First-principles data

Ag2BiF5 [No. 62] was studied in r²SCAN shifted to the HSE06 gap, where its static refractive index n(0) equals 1.81, its ε_inf equals 3.27, its real refractive index (589 nm) equals 1.84, its Δn (long-wavelength limit) equals 0.012, its refractive-index anisotropy at 589 nm equals 0.014 and its V-number equals 37.